When V4O3F5 (#8) is calculated with r²SCAN with spin–orbit coupling, the MAE/V is 0.18 MJ/m³ and the magnetic anisotropy energy (MAE) is 0.037 meV per magnetic atom. We ran r²SCAN with spin–orbit coupling on CoNi4Cu5 (#12) and found that its MAE/V is 0.21 MJ/m³, its magnetic anisotropy energy (MAE) is 0.14 meV per magnetic atom, its anisotropy field is 1.3 T, its κ (magnetic hardness) is 1.27 and its BH_max limit is 32 kJ/m³.